Task: estimate the hybrid DFT (HSE06) result for Ga_As in zinc-blende gallium(III) arsenide (energetically preferred configuration in each charge state).
Answer: ΔE_f (q = -1, E_F = E_VBM) at a hydrostatic volume change ΔV/V_0 = -1.5% 37 meV, ΔE_f (q = -1, E_F = E_VBM) at a hydrostatic volume change ΔV/V_0 = +1.5% -40 meV, E_f(ε) − E_f(0) for charge state q = -1 with E_F at the VBM, biaxial strain ε = -2% in the (001) plane, most favorable orientation -99 meV, E_f(ε) − E_f(0) for charge state q = -1 with E_F at the VBM, biaxial strain ε = +2% in the (001) plane, most favorable orientation -262 meV, formation energy at -1% strain under [110] uniaxial stress relative to the unstrained crystal, charge state -1, energetically most favourable orientation, Fermi level at the valence band maximum -88 meV and formation energy at +1% strain under [110] uniaxial stress relative to the unstrained crystal, charge state -1, energetically most favourable orientation, Fermi level at the valence band maximum -68 meV

Q: What does hybrid DFT (HSE06) give for a vacancy of Si next to interstitial H in 4H-SiC [P63mc] (in its lowest form at each charge) (remark: not checked against measurements)?
A: The ΔE_f (q = 0) at a hydrostatic volume change ΔV/V_0 = -1.5% is 82 meV, the ΔE_f (q = 0) at a hydrostatic volume change ΔV/V_0 = +1.5% is -92 meV, the formation enthalpy change of the defect in charge state 0 with -2% equibiaxial strain in the (001) plane is 85 meV, the formation enthalpy change of the defect in charge state 0 with +2% equibiaxial strain in the (001) plane is -249 meV, the ΔE_form (-1% strain, uniaxial stress ∥ [100], q = 0, most stable orientation) is 16 meV and the ΔE_form (+1% strain, uniaxial stress ∥ [100], q = 0, most stable orientation) is -57 meV.

Task: estimate the hybrid DFT (HSE06) result for the F_O-In_Hf associate in m-hafnia (energetically preferred configuration in each charge state) (remark: not checked against measurements).
Answer: ΔE_f (q = 0) at a hydrostatic volume change ΔV/V_0 = -1.5% 57 meV, ΔE_f (q = 0) at a hydrostatic volume change ΔV/V_0 = +1.5% -60 meV, formation enthalpy change of the defect in charge state 0 with -2% equibiaxial strain in the (001) plane 79 meV, formation enthalpy change of the defect in charge state 0 with +2% equibiaxial strain in the (001) plane -107 meV, formation energy relative to the unstrained crystal at -1% strain under [100] uniaxial stress, defect charge 0 21 meV and formation energy relative to the unstrained crystal at +1% strain under [100] uniaxial stress, defect charge 0 -24 meV